Computed values

| Compound | Symmetry | Case | Theory | Remark | ⁹¹Zr dipolar hyperfine term T (A∥ = a_iso + 2T) [MHz] |
|---|---|---|---|---|---|
| monoclinic ZrO2 | P21/c | Os on Zr's site, charge -3, spin 1/2, about C1 symmetry, nucleus: Zr with 7 O at 2.06 to 2.22 Å, 3.55 Å from the atom with the most spin | PBEsol on HSE06 geometries | hardly checked against measurements for such a metal; this charge is never the stable one; the isotropic part lacks core polarization | -1.12 |
| HfZrO4 | Pc, No. 7 | N on the O site next to Sc on the Hf site (N_{O}–Sc_{Hf}), polar orthorhombic phase, Hf and Zr in alternate (001) planes, charge +3, spin 1/2, on the O site with 2 Hf and 1 Zr at a mean 2.11 Å, about C1 symmetry, nucleus: Zr with 7 O at 2.09 to 2.31 Å, 3.06 Å from the atom with the most spin | HSE06 hybrid DFT | the isotropic part lacks core polarization | -3.39 |